First-principles data

tetragonal ZnPbSe2 (space group P4/mmm, #123) was studied in r2SCAN meta-GGA, where its density equals 7.806 g/cm3, its mean NN distance equals 2.845 Å, its unit cell dimension a equals 3.807 Å, its cell parameter along the c axis equals 12.64 Å and its mean Zn-site bond distance (CN = 10) equals 2.978 Å.

KRbCd2Ir2Cl12 (space group C2) (+2% uniaxial strain along [100], other dimensions held) was studied in DFT (PBEsol) (remark: doubtful), where its electron band mass equals 4.80 mₑ.

monoclinic ordered Ga2SSe1.5Te0.5 (space group Pm, #6) was studied in DFT-LDA (remark: doubtful: it includes the strain energy of another functional's geometry), where its E_form equals -0.5 eV atom⁻¹.

hexagonal TaLiO2 (space group P6_3/mmc, #194) was studied in SevenNet-0+D3(BJ) (machine-learned potential), where its E_form equals -2.4 eV atom⁻¹.

Within DFT-LDA, cubic Co6NbTi (space group Fm-3m, #225) is found to have an electronic density of states near the Fermi level (within about 0.2 eV) of 1.118 states/eV per atom.

orthorhombic ReCoO4 (space group Cmmm, #65) was studied in MVS, where its electronic density of states near the Fermi level (within about 0.2 eV) equals 0.360 states/eV per atom.

Within r2SCAN meta-GGA, Sr2Pt4AgSb3 (space group P-4m2) (-3% uniaxial strain along [001]) is found to have a cell volume per atom of 23 Å³/atom.

Within DFT (PBEsol), monoclinic AgCuPO3 (space group Pc, #7) is found to have a density of 4.700 g/cm3, a mean NN distance of 1.720 Å, a unit cell dimension a of 5.220 Å, a unit cell dimension b of 7.463 Å, a cell parameter along the c axis of 10.12 Å and a β angle of the conventional unit cell of 116.2 °.

tetragonal GaNi9Sc2 (space group P4/mmm, #123) (biaxial ε_∥ = +1.2%, (001) plane) was studied in HSEsol, where its magnetization M equals 0.2 μB per atom.

Within PET-OMat-S (machine-learned potential), NbMnCoPt (space group Pmmm) is found to have a bulk elastic modulus of 134 GPa.

monoclinic TiSrAs2O8 (space group C2/c, #15) was studied in HSE06 hybrid DFT, where its theoretical bandgap equals 4.3 eV.

Within rVV10, a freestanding sheet of C3NH5Cl (remark: doubtful) is found to have a hole effective mass m_h* harmonically averaged over directions of 2.832 mₑ.